Computed values

HISS run on MgCdHg2S4 (magnesium cadmium mercury sulfide) (I-42m) (remark: without LO-TO splitting) finished: ω_max(Γ) = 339 cm⁻¹
DFT (r2SCAN) run on Hg2Zn2Se3Te (Pm) finished: calculated density = 6.784 g/cm3, average nearest-neighbor distance = 2.531 Å, cell parameter a = 7.013 Å, unit-cell parameter b = 4.254 Å, lattice constant c = 7.355 Å, conventional unit-cell parameter β = 90.00 deg
DFT (r2SCAN) run on Cs2RbKF4 (cesium rubidium potassium fluoride) (P2/m) finished: mean atomic volume = 23.7 Å3/atom
hybrid DFT (HSE06) run on Ag2MnInO4 (silver manganese indium oxide) (C2/m) finished: magnetization M = 0.00 μ_B/atom
DFT (PBEsol) run on TaNb2Al (P4/mmm) finished: elastic stiffness c33 = 268.7 GPa, elastic stiffness c44 = 71.47 GPa, orientationally averaged unscreened plasma frequency = 4.117 eV, Drude plasma frequency for light polarized in the basal plane = 3.978 eV, Drude ħω_p (c-axis component) = 4.381 eV, orientation-averaged ρλ product = 12.85 10⁻¹⁶ Ω m²
r²SCAN+rVV10 run on Sr4MnCuO6 (C2/m) finished: heat of formation = -2.56 eV atom⁻¹
DFT (PBEsol) run on AlInSSe3Zn (P1) finished: static dielectric constant ε_0 = 10.1
DFT (PBEsol) run on Au4Bi4SiSn (Pm) (remark: without LO-TO splitting) finished: ω_max(Γ) = 315 cm⁻¹
PET-OMat-S (machine-learned potential) run on BaGa2In2Sc4Sr (Amm2) finished: K_0 = 42 GPa
DFT (PBEsol) run on cesium peroxide (Cmce) finished: heat of formation = -1.09 eV atom⁻¹ [experimental value: Cs2O2 (Immm): formation enthalpy = -497.87 kJ/mol (298.15 K)]
DFT (PBEsol) run on MgCd2HgS4 (magnesium cadmium mercury sulfide) (Pm) (remark: doubtful) finished: mean high-frequency relative permittivity = 6.273, long-wavelength index of refraction (isotropic average) = 2.505
hybrid DFT (HSE06) run on intermetallic CaScAu2Ga2 (P-3m1), at 2 GPa finished: mean atomic volume = 19.8 Å3/atom
DFT-LDA run on intermetallic W2IrNi (Pmm2) finished: lowest zone-center optical phonon frequency (negative if imaginary) = 95.09 cm⁻¹
LDA (VWN) run on Sc2HfGaC (scandium hafnium gallium carbide) (P4/mmm) finished: density of states within about 0.2 eV of the Fermi energy = 0.384 states/eV per atom
optB86b-vdW run on Ag2MgHgF6 (silver magnesium mercury fluoride) (R-3) finished: conduction-band effective mass = 0.45 m_e
r²SCAN+rVV10 run on intermetallic V10CoNi (C2/m) (remark: doubtful: the cell and its end members may not have kept one structure) finished: V5Co–V5Ni mixing energy (Cmmm endmembers as reference) = 2.238 meV per atom
PET-MAD-S 1.6 (machine-learned potential) run on CaCl2Cs2I2 (I4/mmm) finished: G_H = 6.02 GPa, Hill-averaged Young's modulus = 15.66 GPa, elastic stiffness c11 = 27.81 GPa, elastic stiffness c12 = 0.83 GPa, elastic stiffness c13 = 7.71 GPa, elastic stiffness c33 = 31.41 GPa
DFT (PBEsol) run on YScCuAg (P4mm) finished: heat of formation = -0.28 eV atom⁻¹
rev-vdW-DF2 run on Zr2N (zirconium nitride) (I4_1/amd) finished: lowest zone-center optical phonon frequency (negative if imaginary) = 157.2 cm⁻¹
HISS run on AgAsCuO4 (I-4) (remark: doubtful: it relaxed to a cell whose proportions differ from the given one's by over 8%) finished: conduction-band effective mass = 5.46 m_e
PET-OMAD-S (machine-learned potential) run on Mg2HgZn2Te5 (magnesium mercury zinc telluride) (R3m) finished: lowest zone-center optical phonon frequency (negative if imaginary) = 15.56 cm⁻¹
PET-OMat-S (machine-learned potential) run on intermetallic Fe2Co (P-3m1), -3% biaxial strain in the (0001) plane (remark: without LO-TO splitting) finished: ω_max(Γ) = 306 cm⁻¹
PET-OMat-S (machine-learned potential) run on CuGa2LiS3Se (Cm) finished: heat of formation = -0.76 eV atom⁻¹
DFT (PBEsol) run on Mg3CdO4 (Cmmm) finished: conduction-band effective mass = 0.27 m_e
hybrid DFT (HSE06) run on intermetallic LiHfRhPb (F-43m) finished: theoretical smallest direct gap = 2.041 eV
DFT (r2SCAN) run on LaYV2O8 (lanthanum yttrium vanadium oxide) (I-4m2), at 9 GPa (remark: without LO-TO splitting) finished: ω_max(Γ) = 956 cm⁻¹
hybrid DFT (HSE06) run on CuAu-ordered GaInP2 finished: theoretical bandgap energy = 1.78 eV [experimental value: Ga0.5In0.5P (alloy, F-43m): band gap = 1.9 eV (298 K, direct, disordered, lattice-matched to GaAs, spectroscopic ellipsometry)]
DFT (r2SCAN) run on intermetallic TiAuIn2 (P4/mmm) finished: bulk resistivity × MFP, basal plane = 17.55 10⁻¹⁶ Ω m², ρ_0λ along c = 12.86 10⁻¹⁶ Ω m²
DFT (PBEsol) run on HfZrTiO6 (hafnium zirconium titanium oxide) (P3m1) finished: reciprocal of the direction-averaged inverse hole effective mass = 3.245 m_e
DFT-LDA run on palladium dioxide (P-3m1) (remark: doubtful: it relaxed to a cell whose proportions differ from the given one's by over 8%) finished: mean atomic volume = 10.7 Å3/atom
GFN1-xTB (tight binding) run on C2GeSi (P-4m2) finished: mean atomic volume = 11.8 Å3/atom
SevenNet-l3i5 (machine-learned potential) run on Ta6C5 (C2/m), -1% biaxial strain in the (001) plane finished: ΔE vs. the undeformed cell = 2.518 meV per atom, mean in-plane stress (negative in compression) = -3.327 GPa